rev-vdW-DF2 gives the band of the bend of OH bonded to two Hf (the lower in wavenumber of 2 such; one mode per cell) at the reacting site after the step Hf-O-H* + Hf(NMe2)4 → Hf-O-Hf(NMe2)3* + HNMe2 (earlier: HfCl4 binds at O-H and loses Cl as HCl, then H2O replaces the grafted group's Cl with OH, releasing HCl (three times)) on α-cristobalite SiO2(101) with a single-silanol density of 4.9 nm⁻² (in-plane cell area of 1.6 nm²) (remark: not checked against measurements; the product may have lower forms) an infrared intensity (per cell, field normal to the surface) of 48 km/mol.